Computed values

copper(100) on CaGeN$_2$(001), lattice match 2; r²SCAN+rVV10 (remark: this method failed a lab check: work of separation); ideal work of separation 2.10 J/m²
tin selenide (100) (Pnma) on rhombohedral alumina(01$\bar{1}$2), lattice match 2; r²SCAN+rVV10; ideal work of separation 0.480 J/m²; d$_{min}$ (film–substrate) 2.70 Å; interfacial dipole 0.178 eV
cubic cadmium sulfide (110) on rubidium fluoride (100); r²SCAN+rVV10; ideal work of separation 0.337 J/m²; d$_{min}$ (film–substrate) 2.26 Å; interfacial dipole 2.17 eV
tungsten carbide (10$\bar{1}$1) on hafnium(0001), lattice match 2; r²SCAN+rVV10; ideal work of separation 4.79 J/m²; d$_{min}$ (film–substrate) 2.33 Å; ΔΦ (WC relative to Hf) -0.442 eV
gold(001) on a rutile-type titanium dioxide (101) substrate; r²SCAN+rVV10 (remark: this method failed a lab check: a work of adhesion's change between two substrates); ideal work of separation 0.740 J/m²; W$_{adh}$ (upper limit 2 × metal surface energy) 0.737 J/m²; contact angle 118 °; vs experiment: Au on TiO2: work of adhesion 0.71 J/m² ((110) face, solid metal particles, ultrahigh vacuum, HRSEM particle shape)
P-31m Ta2N(10-10) on I4/mcm Pt3Ge(101); r²SCAN+rVV10; ideal work of separation 3.92 J/m²; d$_{min}$ (film–substrate) 2.17 Å; ΔΦ (Ta$_2$N relative to Pt$_3$Ge) -1.18 eV
YAg(111) on titanium digermanide (010); r²SCAN+rVV10; ideal work of separation 2.80 J/m²; d$_{min}$ (film–substrate) 2.83 Å; ΔΦ (YAg relative to TiGe$_2$) -2.06 eV
copper diselenide (010) on cubic zirconia(110); r²SCAN+rVV10 (remark: this method failed a lab check: work of separation); ideal work of separation 0.620 J/m²
P63/mcm Ti5Si3(10-10) on Im-3m Nb(100); r²SCAN+rVV10; ideal work of separation 4.25 J/m²; d$_{min}$ (film–substrate) 2.47 Å; ΔΦ (Ti$_5$Si$_3$ relative to Nb) 0.347 eV
δ-NbN(100) on LaAsTe(001); r²SCAN+rVV10 (remark: this method failed a lab check: work of separation); ideal work of separation 1.06 J/m²
thallium fluoride (100) on zinc telluride (110); r²SCAN+rVV10; ideal work of separation 0.201 J/m²; d$_{min}$ (film–substrate) 3.82 Å; interfacial dipole 0.0645 eV
tantalum(110) on an yttrium fluoride (111) substrate; r²SCAN+rVV10 (remark: this method failed a lab check: a work of adhesion's change between two substrates); ideal work of separation 0.990 J/m²; W$_{adh}$ (upper limit 2 × metal surface energy) 0.993 J/m²; contact angle 131 °